HSE06 on r2SCAN geometries run on a-InGaZnO4 (cooling rate 3 K/ps), O atom (bonded to 1 In and 3 Ga; 3.70 Å from the defect) at an O vacancy (charge +2; the missing O was bonded to 3 In and 1 Zn; nearest metals In at 2.2 Å, In at 2.3 Å, In at 2.6 Å, Zn at 2.7 Å and Ga at 3.1 Å) (remark: such values missed their lab check; a learned potential made the glass) finished: ¹⁷O quadrupolar coupling constant C_Q = -2.91 MHz